We ran LAK on r2SCAN geometries on a Ga atom (bonded to 4 O; 2.51 Å from the defect) at interstitial H (charge +1; as a hydroxyl; nearest metals Zn at 2.4 Å, Ga at 2.5 Å, Ga at 2.8 Å, Ga at 2.8 Å and Ga at 2.9 Å) in amorphous Ga-Zn oxide (Ga:Zn = 2:1) (remark: such values missed their lab check; a learned potential made the glass; includes a lasting rearrangement of the glass) and found that its quadrupole interaction constant C_Q of the ⁷¹Ga nucleus is -14.0 MHz.
When an ordered monolayer of the amine C6H7N (R-NH2 → RNH2*, R = phenyl) on Ta-terminated (0001) face of θ-TaN (coverage 3.36 molecules nm⁻², 1 per surface cell) is calculated with r2SCAN+rVV10 on rev-vdW-DF2 geometries (remark: this kind of calculation missed its lab check; such changes were mostly too negative; a ring has leant over, and binds through its carbons), the work function shift ΔΦ on coating is -2.84 eV.
When diffusion of the pair of substitutional Mn and a vacancy on Al sites along the Σ5 (210)[001] symmetric tilt grain boundary in L12 Al3Sc is calculated with PBEsol (remark: not checked against measurements), the migration barrier E_m, [001] direction is 0.94 eV, the migration barrier E_m, [1-20] direction is 1.67 eV, the minimum migration barrier over directions, relative to the bulk value is -0.26 eV and the migration barrier in the easiest direction minus the bulk's, plus the segregation energy is -1.85 eV.
When a defect pair of a substitutional Te impurity and a substitutional Ga impurity in silicon-I (charge 0, spin 1/2, about C3v symmetry, nucleus: Si with 4 Si at 2.35 to 2.36 Å, 5.77 Å from the atom with the most spin, mean of 3 alike) is calculated with PBEsol on HSE06 geometries (remark: the cell is far too small for this state; sensitive to the k-mesh), the net unpaired spin inside the atomic Voronoi polyhedron is 0.004 electrons.
We ran RPBE on interfacial Ni at coincident Ru(0001)/TaN(0001) (WC type, N-terminated) (1 solute per 1.01 nm², 16:13 surface unit cell match, twist angle 13.9°, TaN strain 2.2% and 2.2%) (remark: the same calculation in r2SCAN missed its lab check; an idealized interface, with no sites tried inside the TaN; the fracture surfaces are metastable) and found that its free-surface minus interface segregation energy per solute atom (Rice-Wang, negative = embrittling), with the solute on the TaN fracture surface is 0.32 eV.
We ran DD-r2SCAN on O at the As position in ZB gallium arsenide (net magnetization 1 μB (q = 0), 0 μB (q = -1)) (remark: one charge is never the lowest (negative U); one vibration describes it poorly; such values missed their lab check) and found that its ħω_eff, charge state q = 0, along the 0/-1 configuration coordinate is 14 meV, its Huang–Rhys S of the final charge state -1 after a vertical transition at the geometry of charge state 0 is 28 and its ħω_eff, charge state q = -1, along the 0/-1 configuration coordinate is 18 meV.
When a single Mg adatom at a B step (with a triangular microfacet) of Pd(111) is calculated with transition-state theory on r2SCAN+rVV10 with PBEsol's prefactor (remark: this method missed its lab check on barriers; the slab's magnetism may be an artefact), the per-path rate constant for adatom hopping on the terrace at 25 °C is 6.3e+10 s⁻¹ and the per-path rate constant for adatom hopping on the terrace at 100 °C is 1.4e+11 s⁻¹.
We ran r2SCAN+rVV10 on polar orthorhombic Hf0.5Zr0.5O2 (space group 29) with cation-site Sr at 3.12% and compensating O vacancies on 1.56% of the O sublattice (film orientation (001), biaxial strain -3%, one Zr16Hf15SrO63 SQS, switching path: uniform, via Pbcm, oxygen through the cation planes) and found that its volume per cation at the transition state is 32.42 Å^3 and its calculated band gap (at the transition state) is 3.95 eV.
We ran r2SCAN on r2SCAN+rVV10 geometries on intact adsorbed Al(NMe2)3 on hydroxylated monoclinic HfO2 (-111) facet with 2.3 terminal OH and 2.3 μ-OH groups per nm² (adsorption density 0.76 nm⁻²) and found that its vacuum level with the adsorbate relative to that of the adsorbate-free surface is -0.16 eV.
When a neutral Ga atom on Al's site in adsorbate-free c(4×4)β AlAs(001) (cell cross-section 1.28 nm² parallel to the surface) is calculated with ωB97M-V//r2SCAN+rVV10 (remark: r2SCAN+rVV10 missed its lab check), the layer-9-to-layer-3 segregation energy, counting atomic layers (negative means favourable) is -0.09 eV, the ΔE_seg, 9th → 5th atomic layer (< 0 if favourable) is 0.00 eV and the segregation energy, atomic layer 9 → atomic layer 7 (negative values favor segregation) is 0.00 eV.
When a regular Si–Si bond with an extra F near the interface of SiO2 on Si0.75Ge0.25(001) strained to the silicon lattice (1.6 Å from interface 1 on the Si0.75Ge0.25 side) is calculated with HISS (remark: one site in one model; not checked against measurements), the binding energy with respect to atomic F (positive = exothermic binding), q = +1 → +1 is 5.51 eV, the binding energy relative to an isolated F atom (positive if bound) with the Fermi level at the valence band maximum of Si0.75Ge0.25 is 4.49 eV and the F binding energy E_b (free-atom reference, positive if bound, E_F at Si0.75Ge0.25 midgap) is 3.90 eV.
When an N atom (bonded to 2 C and Hf; one of 2 alike) of intact adsorbed HfCp(NMe2)3 on OH-terminated amorphous InGaZnO4 (6.9 OH nm⁻²) (adsorption density 0.86 nm⁻²) is calculated with r2SCAN ΔSCF on r2SCAN+rVV10 geometries (remark: not checked against measurements; one small patch, and a learned potential made the glass; the surface is metastable, as it has a lower form), the N 1s binding-energy shift relative to gas-phase HfCp(NMe2)3 (N bonded to 2 C and Hf), averaged over 3 atoms of this kind is -0.31 eV, the ΔBE_initial(N 1s) vs. N bonded to 2 C and Hf in gas-phase HfCp(NMe2)3, 3-atom mean is 0.55 eV and the final-state effect in the N 1s core-level binding energy shift with respect to N coordinated to 2 C and Hf in gas-phase (C5H5)Hf(NMe2)3, averaged over 3 such atoms is -0.86 eV.
We ran optB88-vdW//rev-vdW-DF2 on MoO2* on Mo(321) (1.11 nm² of surface per periodic cell) (remark: not checked against measurements) and found that its mean adsorption energy per adsorbate at 0.9 per nm² (negative values mean binding) is -7.57 eV, its mean adsorption energy per adsorbate at 2.7 per nm² (negative values mean binding) is -7.75 eV, its mean adsorption energy per adsorbate at 3.6 per nm² (negative values mean binding) is -7.64 eV, its mean adsorption energy per adsorbate at 4.5 per nm² (negative values mean binding) is -7.48 eV, its mean adsorption energy per adsorbate at 5.4 per nm² (negative values mean binding) is -7.35 eV and its mean adsorption energy per adsorbate at 8.1 per nm² (negative values mean binding) is -6.55 eV.
When a regular O atom near the interface of amorphous SiO2 on rutile SnO2(101) (3.7 Å into the amorphous SiO2 from interface 1, total charge +1, reaction: O-H → H on another O, sought towards the channel's middle) is calculated with r2SCAN + harmonic transition-state theory (remark: one path at one site in one model; a higher saddle may be missing; only H's modes are counted; no tunnelling; not checked against measurements), the hydrogen/deuterium rate ratio of the back reaction at 125 °C is 1.3 and the hydrogen/deuterium rate ratio of the back reaction at 400 °C is 1.3.
When an O vacancy (charge 0; 4.3 Å into the amorphous SiO2 from the interface at the C face (000-1) of 4H-SiC; nearest its centre are Si at 1.3 Å, Si at 1.3 Å and O at 2.3 Å) in a stack of SiO2 on the {0001} faces of 4H-SiC is calculated with PBEsol on HSE06 geometries (remark: atoms' shifts narrowly missed their lab check; one small model of the interface), the initial-state ΔBE(Si 2p) due to the defect (single atom, lower ΔBE of 2 site types 1.3 Å from defect center) is -0.11 eV, the initial-state contribution to the defect-induced Si 2p binding-energy shift ΔE_B of an individual atom 1.3 Å from the defect center (algebraically higher of 2 distinct shifts at that distance) is -0.04 eV, the O 1s ΔBE due to the defect (initial state, single atom, r = 2.3 Å from the defect centre) is 0.03 eV, the initial-state ΔBE(O 1s) due to the defect (single atom, lower ΔBE of 2 site types 2.4 Å from defect center) is -0.04 eV, the initial-state contribution to the defect-induced O 1s binding-energy shift ΔE_B of an individual atom 2.4 Å from the defect center (algebraically higher of 2 distinct shifts at that distance) is 0.05 eV and the O 1s ΔBE due to the defect (initial state, single atom, r = 2.5 Å from the defect centre) is 0.00 eV.
When the reaction O-H* + InEt2(hmds) → O-InEt2* + SiMe3(NHSiMe3) (first ligand exchange; hmds = bis(trimethylsilyl)amido) on bixbyite In2O3(111) with a bridging hydroxyl coverage of 3.4 OH/nm² (cell cross-section 1.78 nm² parallel to the surface) is calculated with r2SCAN+rVV10, the QTAIM (Bader) charge of the reacting H atom at the transition state is 0.55 e, the QTAIM (Bader) charge of the reacting In atom at the transition state is 1.40 e and the QTAIM (Bader) charge of the reacting N atom at the transition state is -2.09 e.